| Crystal | Space group | Case | Functional | Remark | Result |
|---|---|---|---|---|---|
| interstitial H near Si3N4 on polar Al0.25Ga0.75N faces | - | inside the a-Si3N4 film, 0.1 Å from its boundary with nitrogen-face Al0.25Ga0.75N(000-1) (interface no. 2), bonding partners 1 N at net charge +1, 1 Si at net charge -1 | HSE06 | one site in one model; one charge is only metastable; the H stays a proton, with its electrons on the stack's own atoms; this method missed its lab check; includes rebonding | trap energy E_T − E_v in Al0.25Ga0.75N band-edge reference, vertical transition 0 → +1 1.43 eV; ionic relaxation energy in charge state +1 after a vertical transition from charge state 0 3.70 eV; configuration coordinate displacement ΔQ for the +1/0 transition 10.2 amu^½ Å |
| W | Im-3m | periodically ordered alloy containing 1 Mo_W per 16 W lattice sites, W15Mo (Pm-3m), neutral cell, [100] uniaxial tension with lateral and shear stresses relaxed | r2SCAN | - | ε_trans along [010] at ε_axial = +15% -4.4 %; ε_trans along [010] at ε_axial = +17.5% -5.2 %; ε_trans along [010] at ε_axial = +20% -6.3 % |
| O vacancy near the interface of orthorhombic HfO2(100) on amorphous Al2O3 | - | o-HfO2, 0.1 Å from interface 2, 1×Al + 2×Hf coordination | HISS | one site in one model; includes a wider rearrangement of the stack; the same calculation in HSE06 missed its lab check | Hubbard U of the defect level, U_eff, with q = -1 as the middle charge state -0.20 eV |
| reaction Rh(CH2CHCHCH2)(Cp)* + O* → Rh(CH2CHCHCH2)* + cyclo[CH(O)CHCHCHCH]* on Rh(111) precovered with 10.2 O per nm² | - | cell cross-section 1.57 nm^2 | RPBE//rev-vdW-DF2 | an adsorbate's ring lies on the surface, and has nearly left its metal; the barrier may be too high, as the path starts above the reactants' lowest state; the barrier may be too low, as DFT didn't follow the whole path; DFT didn't follow the whole path | activation barrier from reactants adsorbed at infinite separation 1.95 eV |
| TiSi | Pnma | vacancy-mediated tin diffusion, replacing silicon, paired with a silicon vacancy, with b < c < a | r2SCAN | - | tin Bader net charge in the minimum-energy state -1.13 e; Sn magnetic moment in the lowest-energy configuration 0.02 μ_B; relaxation volume Ω_rel of the lowest-energy state 6.2 Å^3; shortest Sn–Si interatomic distance in the most stable configuration 2.56 Å; shortest Sn–Ti interatomic distance in the most stable configuration 2.63 Å |
| amorphous In-Ga-Zn oxide (In:Ga:Zn = 3:1:2) | - | mean spectrum of 8 random O atoms, defect-free, quenched sample 7, 1 eV broadening, energy scale calibrated to ZnO's measured peak | r2SCAN with a full core hole | not checked against measurements; a learned potential made the glass | O K-edge σ_abs at peak 1 of 2 0.93 Mb; X-ray absorption cross-section σ at the 2nd of 2 O K-edge peaks 0.78 Mb |
| amorphous Ga-Zn-O with Ga:Zn = 5:1 | - | O atom (neighbours Ga at 1.82 Å (which has 4 O), Ga at 1.88 Å (4 O), Zn at 1.99 Å (4 O)), pristine structure from quench run 3, 1 eV line broadening, absolute energy scale set by the measured peak of ZnO | LAK with a full core hole on r2SCAN geometries | such values missed their lab check; a learned potential made the glass | X-ray absorption onset E_onset at the O K edge (0.25 Mb criterion) 532.71 eV; O K-edge XAS centroid (528–548 eV) 538.66 eV; X-ray absorption peak energy E_p (O K edge, 1st of 4 peaks) 534.3 eV; energy of the 2nd of 4 maxima in the oxygen K-edge X-ray absorption spectrum 537.1 eV; hν at O K-edge XAS peak 3 of 4 543.6 eV; energy of the 4th of 4 peaks in the oxygen K-edge X-ray absorption spectrum 546.2 eV |
| cubic In2O3 | - | N_O–Zn_In center, charge -1, spin 1/2, on the In site with 6 O at a mean 2.19 Å, about C1 symmetry, nucleus: In with 1 N at 2.16 Å and 5 O at 2.18 to 2.24 Å, 2.16 Å from the atom with the most spin | HSE06 | the sign means little, as η is near 1 | indium-115 quadrupole coupling constant eQV_zz/h -181 MHz; EFG asymmetry parameter η 0.97 |
| bare α-quartz SiO2(0001) with a siloxane-bridged termination | - | band of the rock of CH3 bonded to N (the 3rd highest in wavenumber of 4 such; one mode per cell) at the reacting site after the step SiMe3(NMe2) → SiMe3* + NMe2*, supercell cross-section 1.4 nm² | r2SCAN+rVV10 | not checked against measurements; the product may have lower forms | integrated IR absorption intensity per cell, polarised along the surface normal 0.0 km/mol |
| one In solute atom at a substitutional site 5.2 Å under the FM Ni(100) surface | - | - | BEEF-vdW on rescaled rev-vdW-DF2 geometries | the same calculation in rev-vdW-DF2 missed its lab check on pure metals | In_Ni defect formation energy with chemical potentials from gas-phase InH3 minus 3/2 H2 for In and the ferromagnetic elemental solid for Ni -1.73 eV |
| zinc-blende GaSb | F-43m | Ca on Ga's site | r2SCAN+rVV10 with HSE06 band edges | a further charge may be stable; this method missed its lab check | only thermodynamically stable charge state -1 e |
| the transition state for diffusion of S into the Si/Ti-terminated Ti5Si3(0001) surface | - | 2.1 S atoms/nm², between its most stable site up to 2.15 Å deep and that 2.15 to 4.3 Å deep | rev-vdW-DF2 | - | Δz of S from the topmost clean-surface atoms (positive outward) -2.58 Å; d_min(S–Ti) 2.22 Å; Bader effective charge of S -1.24 e |
| H3PO4 attack on a WO2(OH)-OWO2OH cluster representing WO3 with W–O bond rupture in aqueous medium | - | 1 M etchant, 2 extra explicit solvent waters, competing path to the lowest found, bond from metal to incoming group forms first | PBE0-D3(BJ)/SMD//B3LYP-D4 | this method missed its lab check; rough, as a constrained structure stands in for a saddle; the metal has fewer neighbors than in many solids, so may react far more easily than its film; the metal may hold too few waters; ωB97M-V's barriers on metals are below measured ones; forms with a further bridge, which can be much lower, were left out | ΔG‡(25 °C, largest rise from reactants or any earlier minimum) 30.3 kJ/mol |
| 3C-SiC | F-43m | point defect Cu_Si, 3C polytype, charge -1, spin 1, about C3v symmetry, nucleus: Cu with 4 C at 1.99 to 2.02 Å, part of the defect and with the most spin | HSE06 | not checked against measurements | C_Q(⁶³Cu) 77.1 MHz; EFG asymmetry parameter η 0.00 |
| loss of H⁺ from [Mg(C4H5O6)(H2O)5]⁺ to give [Mg(C4H4O6)(H2O)5] in water | - | ligand, in any protonation state: L-tartrate | ωB97M-V/SMD//B3LYP-D4 with no outer waters and a literature proton hydration energy | this method missed its lab check; the method's mean absolute error on like measurements is 4.1 log units | pKa value at 25 °C -0.1; ΔG°_rxn(25 °C) -0.4 kJ/mol |
| gas-phase dissociation CoCp(C2Me2)⁻ → CoCp⁻ + MeC≡CMe | - | C2Me2: 2-butyne | ωB97M-V//ωB97X-D3(BJ) | not checked against measurements; a structure keeps a stray imaginary mode | ΔE_diss(0 K) 1.87 eV |